* zirconium tantalum carbide ZrTaC2 [Pmm2], under biaxial strain of -0.75% in the (001) plane: DFT-PBEsol lattice parameter a 3.193 angstrom, cell length b 4.503 angstrom, c 9.710 angstrom, mass density 10.57 g/cc, average nearest-neighbor distance 2.241 angstrom, shortest C–neighbor distance in the first coordination shell 2.225 angstrom